Mo2AlN [P63/mmc, hexagonal], neutral antisite Al on the Mo sublattice, 32-atom supercell, referenced to the pure elements
functional: DFT-r2SCAN
E_form: -0.59 eV

ordered Cd0.25Hg0.75Te [R3m, rhombohedral], neutral Te monovacancy (site 3 of 4), cell size N_atoms = 32
functional: HISS
computed largest energy gap near the Fermi level: 0.884 eV
computed gap between the highest occupied and lowest unoccupied levels: 0.884 eV

Co4PdNi [P-6m2, hexagonal], neutral Pd monovacancy, cell size N_atoms = 54
functional: DFT-r2SCAN
remark: doubtful
net μ_spin per cell: 76.15 μ_B

Ta3Cu2 [I4/mmm, tetragonal], neutral Ta monovacancy (14-fold site), copper-rich, 25 atoms/cell
functional: DFT-PBEsol
E_form: 3.09 eV